Simulation summary

Compound; Space group; Case; Functional; Remark; Result
rock salt ZnO with Se on 2.08% of the anion sites; -; supercell of Zn48O47Se, σij = 0 for all components; HSE06 on r²SCAN+rVV10 geometries; the same calculation in r2SCAN+rVV10 missed its lab check; ΔE vs. wurtzite (B4) 293.2 meV per formula unit
hexagonal tantalum aluminum carbide Ta2AlC; P63/mmc; Sb diffusion via vacancies, on the Al sublattice, in a pair with one Al vacancy; PBEsol on r²SCAN geometries; "not checked against measurements; activation energies built on it missed their lab check"; "Em in the (001) plane 0.74 eV; highest transition-state energy among the impurity hops, referenced to the ground-state impurity–vacancy complex 0.56 eV"
amorphous gallium-zinc oxide (1:2 Ga:Zn); -; "Zn atom (bonded to 4 O; 3.25 Å from the defect) at an O vacancy holding one H (charge +1; as H on metal; the missing O was bonded to 4 Zn; nearest metals Zn at 1.7 Å, Zn at 2.0 Å, Zn at 2.2 Å, Zn at 2.7 Å and Zn at 3.2 Å)"; r2SCAN; "such values missed their lab check; a learned potential made the glass"; "⁶⁷Zn NMR quadrupolar coupling parameter C_Q 25.1 MHz; η (EFG) 0.82"
CH3(ads) → CH2(ads) + H(ads) on Al/Cu-terminated θ-CuAl2(101); -; -; r²SCAN+rVV10//rev-vdW-DF2; the same calculation in rev-vdW-DF2 missed its lab check; Ea from the adsorbed reactant 1.33 eV
BaF2 surface with (111) orientation; -; reaction Ba* + F* + HCOOH(g) → Ba(HCOO)* + HF(g) at a top Ba atom (originally bonded to 7 F), lateral cell area of 1.48 nm²; r²SCAN+rVV10; not checked against measurements; reaction energy of the ligand's uptake 0.19 eV
amorphous Si3N4 surface carrying 4.3 × 10¹⁴ NH2/cm² and 4.3 × 10¹⁴ NH/cm²; -; "band of the symmetric N-C stretch of CH3 bonded to N (the lower in wavenumber of 2 such; one mode per cell) at the reacting site after the step N-H* + Hf(NMe2)4 → N-Hf(NMe2)3* + HNMe2, lateral cell size 1.2 nm²"; PBEsol; "one small patch, and a learned potential made the glass; the product may have lower forms"; d_avg of the bonds involved in the stretching mode 1.474 Å
cassiterite (stannic oxide); -; Co atom occupying a Sn lattice site, neutral spin-1/2 defects at 1×10²⁰ cm⁻³, direction-averaged; r²SCAN + T-matrix and Boltzmann transport; "this method missed its lab check; leaves out scattering by the defect's spin or reorientation"; "reduction in lattice thermal conductivity at 300 K 16 %; added lattice thermal resistivity Δ(1/κL) at 300 K 4.2 m K/kW"
gas-phase dissociative electron attachment e⁻ + Mo(MeCp)(CO) → Mo(CO) + MeCp⁻; -; -; CCSD(T)//ωB97X-D3(BJ); "not checked against measurements; some of this molecule's thresholds have a large triples correction; a ground state's spin is unsure"; minimum energy thermochemically required for the reaction at 0 K 2.67 eV
trigonal Pd-Al compound Pd2Al3; P-3m1; D5₁₃, shear plane (11-20), shear direction [0001], other five stress components held at zero; r2SCAN; the indices depend on the axes' setting, which may be turned 180° about c from the usual one; "deformation energy (1.4% strain in shear) 0.7 meV per atom; deformation energy (3.5% strain in shear) 4.4 meV per atom; deformation energy (7% strain in shear) 17.2 meV per atom; deformation energy (10.5% strain in shear) 37.9 meV per atom; deformation energy (14% strain in shear) 65.3 meV per atom; deformation energy (17.5% strain in shear) 97.3 meV per atom"
clean GaAs(110) surface after uptake of 8.9 H atoms/nm²; -; removal of one surface atom as AsH3(g), lateral cell area of 1.35 nm²; rev-vdW-DF2//r²SCAN+rVV10; "not checked against measurements; an upper bound"; removal energy at the easiest site found, with any ligands taken from the surface 2.10 eV
*CHCHCCHCCH + *O → *CHCCHCCHC + *OH on Rh(100); -; -; RPBE//rev-vdW-DF2; -; barrier height from the separately adsorbed reactants 1.15 eV
tetragonal (P42/nmc) ZrO2 with La on 6.25% of the cation sites and compensating vacancies on 1.56% of the O sites; -; clamped to the polar phase's (111) plane at +3% biaxial strain, in its own lowest orientation, one quasi-random Zr30La2O63 cell; LDA; "the same calculation in r2SCAN+rVV10 missed its lab check; the tetragonal cell is distorted, and is tetragonal only on average"; energy with respect to the monoclinic-phase film 10.6 meV per formula unit
OH-terminated α-cristobalite SiO2(101) bearing 4.9 single Si–OH groups per square nanometer; -; "surface O atom (bonded to H and Si, and to Ga of the adsorbate; donating an H bond to O; 0.1 Å below the adsorbate-free surface's top heavy atom) beside the adsorbed product of the step O-GaMe2* + O3 → O-GaMe(OOOMe)* (earlier: GaMe3 binds at O-H and loses Me as CH4), surface coverage 0.61 nm⁻²"; PBEsol ΔSCF on r²SCAN+rVV10 geometries; "its lab check passed, but had no case like this; the product may have lower forms"; "EB(O 1s) (adsorbate-free surface E_vac = 0, calibrated to one experimental line) 539.31 eV; ΔBE(O 1s) vs. the substrate peak 1.37 eV"
fluorinated (-111) surface of monoclinic ZrO2 with 18.0 F atoms per nm²; -; "reaction ZrCl* + F* + SiCl4(g) → ZrCl2* + SiFCl3(g) at a top Zr atom (originally bonded to 6 F; already out on the surface, 6.4 Å from its lattice site), with surface reconstruction, 1.33 nm² surface cell"; rev-vdW-DF2//r²SCAN+rVV10; "not checked against measurements; the surface has many rebuilt forms, and lower ones may exist; the surface is metastable, as it has a lower form"; reaction energy of the ligand's uptake -0.21 eV
Mo3Si; Pm-3n; neutral Mo vacancy, rich limits set by the pure elements or spontaneous vacancies, ignoring other compounds; RPBE on r²SCAN geometries; not checked against measurements; "energy of formation at Mo-rich chemical potentials 2.03 eV; energy of formation at Si-rich chemical potentials 1.62 eV"
clean (111) surface of Al; -; reaction ZnEt2 → ZnEt* + Et* (dissociative adsorption), 1.10 nm² slab cell; r²SCAN+rVV10; -; "zero-point vibrational contribution to ΔE_ads in the pre-reaction state -0.01 eV; zero-point energy correction to the reaction energy from the separated reactants to the product 0.00 eV"
amorphous gallium-zinc oxide (5:1 Ga:Zn); -; "Ga atom (bonded to 4 O; 2.50 Å from the defect) at an O vacancy holding two H (charge +2; as one H on metal and a hydroxyl; the missing O was bonded to 2 Ga and 1 Zn; nearest metals Ga at 1.8 Å, Ga at 2.1 Å, Zn at 2.5 Å, Ga at 2.9 Å and Ga at 3.1 Å)"; HSE06 on r²SCAN geometries; "such values missed their lab check; a learned potential made the glass"; ⁷¹Ga quadrupolar coupling constant C_Q -22.5 MHz
monoclinic hafnia; -; Ag atom occupying a Hf lattice site, charge -2, spin 1/2, about C1 symmetry, nucleus: Hf with 7 O at 1.97 to 2.25 Å, 3.82 Å from the atom with the most spin; HSE06; "hardly checked against measurements for such a metal; the isotropic part lacks core polarization"; "Hf-177 isotropic HFCC 6.22 MHz; axial part (A∥ − A_iso)/2 of the ¹⁷⁷Hf hyperfine tensor 0.96 MHz"
the aqueous equilibrium [Cr(H2O)6]³⁺ + C2H4O7P2⁴⁻ ⇌ [Cr(C2H4O7P2)(H2O)4]⁻ + 2 H2O; -; ligand, in any protonation state: 1-hydroxyethane-1,1-diphosphonate; r²SCAN-D4/SMD//B3LYP-D4 with 12 explicit outer waters; "the same calculation in ωB97M-V/SMD missed its lab check; the method's mean absolute error on like measurements is 2.9 log units"; log10 K_assoc at T = 25 °C 23.5
WC; P-6m2; free-standing 1.86 nm diameter [2-1-10] nanowire, 76 atoms per repeat, as W38C38, 300 K, current along the wire; r2SCAN; "not checked against measurements; magnetic here, unlike the bulk, perhaps spuriously"; "G_ball 16.8 G₀; area-normalized ballistic conductance 0.478 ×10¹⁵ S/m²; ballistic conductance per area normalized to the bulk value 1.81; relative conductivity σ/σ_bulk (constant-τ approximation, same τ for both) 1.39; relative contribution of the majority spin channel to the total ballistic conductance 52 %"
amorphous oxide with a metal composition of In:Ga:Zn = 3:2:1; -; "H atom (neighbours Ga at 1.68 Å (which has 3 O), Ga at 1.79 Å (3 O); nearest O at 2.64 and 2.69 Å) at an O vacancy holding one H (charge +1; as H on metal; the missing O was bonded to 2 In and 2 Ga; nearest metals Ga at 1.8 Å, Ga at 2.1 Å, In at 2.5 Å, In at 2.6 Å and In at 3.6 Å)"; LAK on r²SCAN geometries; "such values missed their lab check, which had only other elements; a learned potential made the glass"; "electric quadrupole coupling constant C_Q of the ²H nucleus 0.053 MHz; η (EFG) 0.68"
clean (110) surface of molybdenum; -; intact adsorbed AlH3(NMe3), surface coverage 0.89 nm⁻²; r²SCAN on r²SCAN+rVV10 geometries; at best metastable, as a reacted form is lower; electron work function (EWF) with adsorbate 2.73 eV
O vacancy in the vicinity of the a-Al2O3/a-ZrO2 interface; -; 5.4 Å deep in a-ZrO2, measured from interface 1; r2SCAN; "one site in one model; a metastable level in HSE06; the glass itself may hold the carrier; the same calculation in HSE06 missed its lab check"; thermodynamic charge-state transition energy (+1/0) measured from the valence band top of amorphous ZrO2 3.33 eV
MoCl5 adsorbate on the clean (110) surface of tantalum; -; molecularly adsorbed at 0.81 per nm²; vdW-DF2; at best metastable, as a reacted form is lower in r2SCAN+rVV10; d_min(Mo_ads-Ta_surf) 2.71 Å